Computed values

We ran r2SCAN+U shifted to the HSE06 gap on Mg2O6TaV in No. 11 and found that its direct absorption edge (α = 1 μm⁻¹) is 3.06 eV, its calculated onset energy in excess of the band gap Eg is 0.18 eV, its direct absorption edge (α = 10 μm⁻¹) is 4.14 eV, its α_dir(589 nm) is 0.00 per μm and its η_max of an ideal 0.5 μm thick solar cell (direct transitions only) is 2.5 %.